LDA predicts that monoclinic In₃Ga₃NAs₅ (space group Pm) (uniaxially strained by +1.6% along [001]) has an E(ε) − E(0) of 2.216 meV/atom and a stress along the uniaxial loading direction (positive for tension) of 1.977 GPa.
CHGNet 0.3.0 (machine-learned potential) gives orthorhombic Mn₂AlO₄ (space group Imma) (under biaxial strain of +1.5% in the (001) plane) an E(ε) − E(0) of 2.029 meV/atom and a mean in-plane stress (negative in compression) of 2.116 GPa.
PET-OMAD-S (machine-learned potential) gives trigonal HfTi₂TaN₄ (space group P3m1) (+5.4% [0001]/[11̄00] shear strain) an E(ε) − E(0) of 10.78 meV/atom and a shear stress τ of 6.243 GPa.
PBE predicts that hexagonal Mo₃InTe₃ (space group P6₃/m) (uniaxially strained by +1% along [112̄0]) has an E(ε) − E(0) of 0.235 meV/atom and a stress along the uniaxial loading direction (positive for tension) of 0.279 GPa.
r2SCAN predicts that tetragonal Na₄Ag₄SeSTe₂ (space group I4mm) (+3.6% equibiaxial strain in (001), other strain components zero) has an E(ε) − E(0) of 13.31 meV/atom and a mean in-plane stress (negative in compression) of 2.386 GPa.
PBE gives CuAu-ordered AlGaAs₂ (space group P4̄m2) (under biaxial strain of -1.5% in the (110) plane) an E(ε) − E(0) of 3.699 meV/atom and a mean in-plane stress (negative in compression) of -1.663 GPa.
SevenNet-l3i5+D3(BJ) (machine-learned potential) gives orthorhombic Sr₂HfTiO₆ (space group Pmm2) (uniaxially strained by +2% along [010], zero transverse strain) an E(ε) − E(0) of 4.839 meV/atom and a stress along the uniaxial loading direction (positive for tension) of 5.757 GPa.
PBE predicts that rhombohedral antimony (space group R3̄m) (uniaxially strained by +0.75% along [0001]) has an E(ε) − E(0) of 0.145 meV/atom and a stress along the uniaxial loading direction (positive for tension) of 0.216 GPa.
PET-OMat-S (machine-learned potential) gives corundum-type indium sulfide (+3% equibiaxial strain in (112̄0), other strain components zero) an E(ε) − E(0) of 17.78 meV/atom and a mean in-plane stress (negative in compression) of 3.853 GPa.
PBE+D3(BJ) gives trigonal In₄TeSeS₂ (space group P3m1) (under biaxial strain of -1.5% in the (0001) plane) an E(ε) − E(0) of 3.119 meV/atom and a mean in-plane stress (negative in compression) of -1.173 GPa.
PBE gives orthorhombic In₂GaPAs₂ (space group Imm2) (+1.5% equibiaxial strain in (100), other strain components zero) an E(ε) − E(0) of 4.718 meV/atom and a mean in-plane stress (negative in compression) of 1.898 GPa.
PET-OMAD-S+D3(BJ) (machine-learned potential) gives Hf3ZrO8 (space group Pmm2) (+2.25% biaxial strain in the (100) plane) an E(ε) − E(0) of 9.866 meV/atom and a mean in-plane stress (negative in compression) of 6.250 GPa.
PBE predicts that Be3MgO4 (space group I-42m) (-0.5% biaxial strain in the (100) plane) has an E(ε) − E(0) of 0.388 meV/atom and a mean in-plane stress (negative in compression) of -1.335 GPa.
rigid-ion Morse (force field) predicts that SnTi2O6 (space group C2) (+0.5% biaxial strain in the (001) plane) (remark: doubtful: this method may have relaxed the cell to another structure than the given one) has an E(ε) − E(0) of 0.201 meV/atom and a mean in-plane stress (negative in compression) of 0.311 GPa.
PET-OMAD-S (machine-learned potential) predicts that δ-dinickel silicide (uniaxially strained by +1% along [001], zero transverse strain) has an E(ε) − E(0) of 1.122 meV/atom and a stress along the uniaxial loading direction (positive for tension) of 3.326 GPa.
PET-OMat-S+D3(BJ) (machine-learned potential) gives pyrochlore ytterbium titanate (under biaxial strain of +1.5% in the (001) plane) an E(ε) − E(0) of 6.265 meV/atom and a mean in-plane stress (negative in compression) of 5.758 GPa.
PET-OMat-S (machine-learned potential) predicts that fluorite cadmium fluoride (+2% equibiaxial strain in (111), other strain components zero) has an E(ε) − E(0) of 6.273 meV/atom and a mean in-plane stress (negative in compression) of 3.541 GPa.
PET-OMat-S (machine-learned potential) predicts that monoclinic sodium ferrite (space group C2/m) (uniaxially strained by -2% along [001]) (remark: doubtful) has an E(ε) − E(0) of 2.445 meV/atom and a stress along the uniaxial loading direction (positive for tension) of -3.663 GPa.
Tersoff (force field) gives 4H-Ge (space group P63/mmc) (+3% biaxial strain in the (10-10) plane) an E(ε) − E(0) of 20.92 meV/atom and a mean in-plane stress (negative in compression) of 4.690 GPa.
LDA predicts that h-boron nitride (uniaxially strained by -3% along [11̄00], zero transverse strain) has an E(ε) − E(0) of 24.17 meV/atom and a stress along the uniaxial loading direction (positive for tension) of -29.71 GPa.
PBEsol predicts that 2H-SiC (space group P63mc) (+1.5% biaxial strain in the (0001) plane) has an E(ε) − E(0) of 8.210 meV/atom and a mean in-plane stress (negative in compression) of 8.503 GPa.
PBE predicts that monoclinic YSc₃In₂N₆ (space group Cm) (uniaxially strained by -0.75% along [100]) has an E(ε) − E(0) of 0.498 meV/atom and a stress along the uniaxial loading direction (positive for tension) of -1.586 GPa.
PET-OMAD-S+D3(BJ) (machine-learned potential) predicts that orthorhombic disilicon dinitride oxide (space group Cmc2₁) (uniaxially strained by +1% along [001], zero transverse strain) has an E(ε) − E(0) of 1.074 meV/atom and a stress along the uniaxial loading direction (positive for tension) of 2.890 GPa.
SevenNet-l3i5 (machine-learned potential) predicts that trigonal NbMoCN (space group P3m1) (uniaxially strained by +1% along [11̄00]) has an E(ε) − E(0) of 0.718 meV/atom and a stress along the uniaxial loading direction (positive for tension) of 2.138 GPa.